DFT results

[r2SCAN+U] MnCrOF2 (P2/m): magnetic moment per atom = 0.00 Bohr magnetons per atom
[DFT (r2SCAN)] MnCoIr2 (I4/mmm): D_calc = 15.60 g/cm³, energy above the convex hull of competing phases = 73 meV per atom, cohesive energy E_c = 5.72 eV atom⁻¹, electronic DOS g(E_F) = 0.62 per eV per atom